Computed values

formula & space group & method & E_g^dir − E_g (DD-r2SCANH) [eV] \\
\hline
tetragonal magnesium tin nitride (MgSnN2) & P-4m2 & DD-r²SCANH with spin-orbit coupling & 0.00 \\